At the scalar-relativistic r2SCAN level, a neutral H atom interacting with a neutral B atom in vacuum (unrestricted formalism, lowest electronic state obtained) shows a total spin squared ⟨S²⟩ at an interatomic distance of 0.05 Å of 2.01, a total spin squared ⟨S²⟩ at an interatomic distance of 0.07 Å of 2.01, a total spin squared ⟨S²⟩ at an interatomic distance of 0.1 Å of 2.01, a total spin squared ⟨S²⟩ at an interatomic distance of 0.125 Å of 2.01, a total spin squared ⟨S²⟩ at an interatomic distance of 0.15 Å of 2.01 and a total spin squared ⟨S²⟩ at an interatomic distance of 0.2 Å of 2.01.
At the r2SCAN level, an O atom (bonded to 1 In, 2 Ga and 1 Zn; 2.62 Å from the defect) at interstitial H (charge -1; as H on metal; nearest metals Zn at 1.8 Å, In at 1.9 Å, Ga at 2.6 Å, Zn at 2.7 Å and Ga at 3.4 Å) in a-InGaZnO4 at a low density of 5.53 g/cm³ (remark: not checked against measurements; a learned potential made the glass; usually not the lowest form at this charge; without the cell's charged background, about 0.2 eV higher per unit of positive charge; with the core hole its sign may differ) shows an initial-state ΔBE(O 1s) vs. the O mean in the defect-free film of 0.31 eV and an initial-state O 1s core-level shift (CLS) from the same atom's binding energy in the pristine structure of -0.04 eV.
According to HSE06, Ge on Ga's site next to interstitial O in β-Ga2O3 in C2/m (in its lowest form at each charge) (remark: not checked against measurements) has a change in defect formation energy at -1.5% volumetric strain under hydrostatic deformation, charge state +1, Fermi level at the VBM of 124 meV, a change in defect formation energy at +1.5% volumetric strain under hydrostatic deformation, charge state +1, Fermi level at the VBM of -120 meV, a formation energy at -2% (001) biaxial strain relative to the unstrained crystal, charge state +1, Fermi level at the valence band maximum of 245 meV, a formation energy at +2% (001) biaxial strain relative to the unstrained crystal, charge state +1, Fermi level at the valence band maximum of -138 meV, a strain-induced shift in formation energy for charge state q = +1 with EF at the valence band maximum, uniaxial stress along [100], ε = -1% of -23 meV and a strain-induced shift in formation energy for charge state q = +1 with EF at the valence band maximum, uniaxial stress along [100], ε = +1% of 24 meV.
At the r2SCAN level, a Zn atom (bonded to 4 O; 3.55 Å from the defect) at interstitial H (charge -1; as a hydroxyl; nearest metals In at 2.4 Å, Zn at 2.5 Å, In at 2.6 Å, Zn at 2.6 Å and Ga at 3.5 Å) in amorphous indium gallium zinc oxide with an atomic ratio of In:Ga:Zn = 1:1:4 (remark: not checked against measurements; a learned potential made the glass; it may ionize in a larger cell; metals trap two of the electrons, and in HSE06 such forms are almost never as stable as charge +1; without the cell's charged background, about 0.2 eV higher per unit of positive charge; with the core hole its sign may differ) shows an initial-state ΔBE(Zn 1s) vs. the Zn mean in the defect-free film of -0.52 eV and an initial-state Zn 1s core-level shift (CLS) from the same atom's binding energy in the pristine structure of -0.05 eV.
According to optB88-vdW//rev-vdW-DF2, O2 adsorbed on the Al/Rh-terminated RhAl(110) surface (remark: the same calculation in rev-vdW-DF2 missed its lab check on binding energies; some starts fell apart, so it may be short-lived) has a harmonic Gibbs free energy of adsorption at 10 Pa and 200 °C of -0.44 eV, a harmonic Gibbs free energy of adsorption at 10 Pa and 300 °C of -0.20 eV and a harmonic Gibbs free energy of adsorption at 10 Pa and 400 °C of 0.05 eV.
According to BEEF-vdW on rescaled rev-vdW-DF2 geometries, In in place of one Si atom in the top plane of the Ru/Si-terminated CsCl-type RuSi(110) surface (remark: the same calculation in rev-vdW-DF2 missed its lab check on pure metals) has a substitution energy of In for Si (In referenced to gas-phase InH3 minus 3/2 H2, Si to solid Si) of -2.03 eV and an E_seg (vs. equivalent site 4.2 Å deep, negative when this site is preferred) of -2.29 eV.
According to rev-vdW-DF2, COOH* → CO* + OH* on Co/Si-terminated CoSi2(110) (remark: the saddle is mainly another motion than the bond's breaking) has a C-O bond length in the transition state (breaking bond) of 1.39 angstrom, an imaginary frequency of the transition state (magnitude, rigid slab) of 31 cm⁻¹, a Bader charge on the adsorbate in the transition state (net) of -0.74 e and a zero-point energy correction to the forward activation energy of -0.05 eV.
At the HSE06 level, Mg migration by the interstitial mechanism in C in Fd-3m (path: the lowest for long-range travel, charge +2) (remark: the same calculation in r2SCAN missed its lab check) shows a migration volume ΔVm = ∂Em/∂P of 1.3 Å3, a strain derivative of the migration barrier for biaxial strain in the (001) plane (tensile positive) of -66 meV/%, a minimum strain derivative of the migration barrier over orientations, uniaxial stress along [110] (tensile strain positive) of -174 meV/% and a highest change in migration barrier per unit tensile strain over all orientations, uniaxial stress along [110] of 109 meV/%.
At the rev-vdW-DF2 level, the reaction MoH2(EtCp)2(g) + 28 N2O(g) → Mo(s) + 14 CO2(g) + 10 H2(g) + 28 N2(g) (remark: this method missed its lab check, putting depositions too far uphill) shows a ΔE_elec of reaction of -61.86 eV, a ΔG_rxn (200 °C, each gas at 1 bar) of -80.09 eV, a ΔG_rxn (300 °C, each gas at 1 bar) of -83.29 eV and a ΔG_rxn (400 °C, each gas at 1 bar) of -86.56 eV.
According to r2SCAN on r2SCAN+rVV10 geometries, one Xe atom in porous methylated silica glass (SiCOH) containing two CH3 groups per three Si (modeled by Si27C18O45H54) (remark: not checked against measurements; the glass is a bond-switching model) has a binding energy at the deepest site in the host (free gas as zero, negative if bound, median across 5 cells) of -0.06 eV.
At the TASK level, cubic Rh2P (rhodium phosphide) in Fm-3m (remark: not checked against measurements) shows a ρ₀λ product (constant mean free path approximation) of 9.62 ×10⁻¹⁶ Ω m².
At the transition-state theory on rev-vdW-DF2//r2SCAN+rVV10 level, the reaction Ge2H6 → GeH3* + GeH3* on bare Ge(100), with buckled dimers (p(2×2)) (1.28 nm² cell, gas at 10 Pa) (remark: this method missed its lab check on sticking probabilities; a lower path may exist; with estimated vibrations) shows a lg(k/s⁻¹) for the reaction starting from the adsorbed state, 250 °C of 5.7.